Simulation summary

TASK predicts that an As vacancy near the Al<sub>2</sub>O<sub>3</sub>/GaAs(001) interface with As termination (3.6 Å into the GaAs from interface 1, the upper As-terminated (001) face of GaAs against Al2O3, at a site bonded to 4 Ga) (remark: one site in one model; shallow levels aren't counted; includes a wider rearrangement of the stack; the defect moves or rebonds away from this site) has an energetically favoured charge state with E<sub>F</sub> at the top of the GaAs valence band of 1 e and an equilibrium charge state with E<sub>F</sub> at the conduction band edge of GaAs of -3 e.